DFT results

Task: estimate the r²SCAN result for Gd2Pt3InGa4 in Cmc21.
Answer: electrons per atom (filled shells, Gd 5d) 2.2, band centre from the Fermi level (filled shells, Gd 5d) -2.92 eV, electrons per atom (filled shells, Gd 4f) 7.1, band centre from the Fermi level (filled shells, Gd 4f) -5.33 eV, electrons per atom (filled shells, Pt 5d) 8.9 and band centre from the Fermi level (filled shells, Pt 5d) -3.71 eV